Calculated properties

Task: estimate the r²SCAN result for ScTiCo2(110) surface (#123) (film thickness 8.4 Å) (remark: doubtful).
Answer: density of states N(E) averaged over approximately EF ± 0.2 eV 0.689 states/eV per atom, DOS spin polarization near EF -16.77 % and largest on-site spin moment 1.312 Bohr magnetons

Task: estimate the HSEsol result for a slab model of the (101) surface of CrAl4 (film thickness ca. 12 Å, Miller indices {215} in the underlying tetragonal lattice, In substitution at the outermost Al positions).
Answer: density of states N(E) averaged over approximately EF ± 0.2 eV 0.336 states/eV per atom, DOS spin polarization near EF -25.85 % and largest on-site spin moment 3.522 Bohr magnetons